compound & case & theory & remark & XPS chemical shift of As 3d5/2 from the substrate component [eV] \\
\hline
bare (110) face of In0.5Ga0.5As & surface As atom (bonded to 2 Ga and In, and to Si of the adsorbate; 0.5 Å below the adsorbate-free surface's top heavy atom) beside reacted SiH2Cl2 (split into ClH2Si (on As) and Cl (on Ga)), 0.69 nm⁻² coverage & PBEsol ΔSCF on r2SCAN+rVV10 geometries & its lab check passed, but had no case like this; the alloy is an ordered stand-in; other products may be lower & 0.48 \\